Simulation summary

compound, case, theory, remark, activation barrier from the adsorbed reactant [eV]
acac(ads) → CH3C(O)CHC(CH2)O(ads) + H(ads) on CoSi(100) with mixed Co/Si termination, acac: acetylacetonate, rev-vdW-DF2, this method missed its lab check, 0.68
OBO(a) → BO(a) + O(a) on the Ir(111) facet, -, rev-vdW-DF2, this method missed its lab check, 1.52